MoFe2B4 (Immm), (001) surface, 12.5 Å film | DFT (PBEsol) | mean distance to the nearest neighbour 1.935 Å | distance between the film's outermost nuclei 10.81 Å | shortest distance between two atoms 1.780 Å